GaAlBAs3 (No. 8)
functional: PET-OMAD-S (machine-learned potential)
mean atomic volume: 19.4 A^3/atom

Ti2Nb4Ni9 (No. 8)
functional: HSE06 hybrid DFT
mean atomic volume: 13.1 A^3/atom

HfZr3Se6 (No. 146)
functional: r2SCAN meta-GGA
mean atomic volume: 23.6 A^3/atom

VPt8 (No. 139)
functional: DFT (PBEsol)
mean atomic volume: 14.7 A^3/atom